Compound & Space group & Theory & Result \\
\hline
Ac$_{2}$LaCs$_{3}$S$_{6}$ & C2/m & r²SCAN+rVV10 & principal component of the electric field gradient at the lanthanum site 5.61 ×10²¹ V/m²; (V$_{xx}$ − V$_{yy}$)/V$_{zz}$ at the La site 0.02; size of the La NMR quadrupolar coupling C$_{Q}$ 27.9 MHz; highest zero-field quadrupole resonance frequency of the La nuclei 5.99 MHz; principal component of the electric field gradient at the actinium site 16.8 ×10²¹ V/m²; (V$_{xx}$ − V$_{yy}$)/V$_{zz}$ at the Ac site 0.01 \\
Bi$_{2}$In$_{2}$Au$_{3}$ & C2/m & r²SCAN+rVV10 & volume-specific absorption cross-section σ$_{abs}$/V of a small sphere in H₂O (400–700 nm) 12 μm²/μm³; volume-specific absorption cross-section σ$_{abs}$/V of a small sphere in H₂O (700–1350 nm) 2.4 μm²/μm³ \\
MoNbCa$_{2}$O$_{6}$ & P2$_{1}$/c & r²SCAN+U & bulk elastic modulus 173 GPa \\
BiSn$_{12}$In$_{16}$ & Cm & r2SCAN & mean atoms-in-molecules (AIM) basin volume for In 27.3 Å^3; mean atoms-in-molecules (AIM) basin volume for Sn 30.1 Å^3; mean atoms-in-molecules (AIM) basin volume for Bi 34.5 Å^3 \\
BiSnRh$_{2}$ & Pmc2$_{1}$ & r2SCAN & bulk elastic modulus 128 GPa \\
V$_{2}$NiSe$_{4}$S$_{2}$ & C2/m & r²SCAN+rVV10 & reflectance at 450 nm 42 %; reflectance at 550 nm 41 %; reflectance at 633 nm 42 %; reflectance at 650 nm 42 % \\
In$_{6}$Rh$_{4}$La & I$\bar{4}$2m & r2SCAN & La 5d electron count per atom (filled states) 2.1; centre of gravity of the occupied La 5d states with respect to the Fermi energy -2.26 eV; La 4f electron count per atom (filled states) 0.2; centre of gravity of the occupied La 4f states with respect to the Fermi energy -1.30 eV; Rh 4d electron count per atom (filled states) 8.4; centre of gravity of the occupied Rh 4d states with respect to the Fermi energy -2.03 eV \\
ZnAuSc$_{2}$ & P4/mmm & r2SCAN & ρ × λ (worst axis) 28.8 ×10⁻¹⁶ Ω m² \\